DFT results

formula  symmetry  method  mean phonon frequency ⟨ω⟩ for Bi atoms [cm-1]  mean phonon frequency ⟨ω⟩ for Mg atoms [cm-1]  mean phonon frequency ⟨ω⟩ for S atoms [cm-1]
bismuth magnesium sulfide Bi2MgS4  C2/m  DFT (r2SCAN)  78  209  213